Computed values

| Crystal | Space group | System | Theory | Remark | Full width at half maximum of the emission band at 0 K for hole capture at charge 0 [eV] |
|---|---|---|---|---|---|
| monoclinic HfO2 | P21/c | Ru on Hf's site, net spin 3 μB at charge +1 and 2 μB at charge 0 | HISS | the host also self-traps holes; such values missed their lab check | 0.51 |